DFT results

Crystal, Case, Theory, Result
aqueous [CrO2F2], "tetrahedral, singlet", B3LYP-D4/C-PCM with no outer waters, zero-point energy correction 30.6 kJ/mol; Cr coordination number 4
[WO4]²⁻ dissolved in water, "four-coordinate tetrahedral, total spin 0", B3LYP-D4/C-PCM with no outer waters, zero-point energy correction 28.0 kJ/mol; symmetric W–L stretch frequency (harmonic) 911 1/cm; W coordination number 4